First-principles data

crystal, system, functional, remark, E_ads of the unreacted molecule (negative = bound) [eV], energy of the separated products relative to the separated reactants [eV], "energy of reaction from isolated reactants to adsorbed products, before any product desorbs [eV]", ΔE_des of the gaseous product [eV]
"H-covered Si(001)-2×1, strained by +3.0% in its plane", "reaction Ge2H6(g) + H* → GeH3* + GeH4(g) (exchange with a surface group; the molecule's Ge atom gives one of its own H atoms to the leaving group, and takes the surface's) at a surface Si atom, 2.51 nm² cell", r²SCAN+rVV10, not checked against measurements, -0.38, -0.15, -0.31, 0.16
α-cristobalite SiO2(101) with 4.9 single silanols per nm², "reaction O-H* + MoCl5 → O-MoCl4* + HCl (first ligand exchange), 1.63 nm² cell", RPBE//r²SCAN+rVV10, not checked against measurements, 0.38, 0.04, 0.37, -0.33